LiZnNiF6 [P4_2nm] was studied in r²SCAN+U, where its total magnetic moment per atom equals 0.11 μ_B/atom. Within r²SCAN+rVV10, C17H12N2O3 [Cc] is found to have a hole effective mass along the c axis of 6.6 m_0 and a hole effective mass along [010] of 40 m_0. Within DFT-r2SCAN, YFe4Ni8 [I4/mmm] is found to have a volume magnetization μ0M of 1.20 T and a spin polarization at the Fermi level of -69 %. Hf2Zr4Sn3C3 [C2/c] was studied in DFT-r2SCAN, where its g(EF) equals 0.37 per eV per atom. ScRuIn5 [P4/mmm] was studied in DFT-r2SCAN, where its elastic modulus c11 equals 141 GPa, its elastic modulus c12 equals 41.4 GPa, its elastic modulus c13 equals 64.9 GPa, its elastic modulus c33 equals 121 GPa, its elastic modulus c44 equals 42.5 GPa and its elastic modulus c66 equals 29.9 GPa. Within DFT-r2SCAN, the 99Ru Mössbauer effect in Sc12RuAl3 [P4/mmm] is found to have a δ(Ru) relative to metallic Ru of 0.03 mm/s, an eQV_zz(Ru) of 0.62 mm/s, a ruthenium electric field gradient (Vzz) of 7.95 ×10²¹ V/m² and an asymmetry parameter η of the Ru EFG tensor of 0.00. Within r²SCAN+rVV10, C7H8BBrO3 [P-1] is found to have a mean Bader atomic volume of carbon of 10.3 Å^3, a mean Bader atomic volume of hydrogen of 5.1 Å^3, a mean Bader atomic volume of boron of 2.0 Å^3, a mean Bader atomic volume of oxygen of 16.4 Å^3 and a mean Bader atomic volume of bromine of 38.3 Å^3. Within DFT-r2SCAN, CuAuSb [P4/nmm] is found to have a plasma frequency ωp of 7.10 eV, a root-mean-square Fermi velocity of 9.70 ×10⁵ m/s, a ρ0λ product of 10.1 ×10⁻¹⁶ Ω m², a lowest plasma frequency ωp of 6.56 eV, an ωp,max of 7.35 eV and a ρ × λ (best axis) of 9.70 ×10⁻¹⁶ Ω m².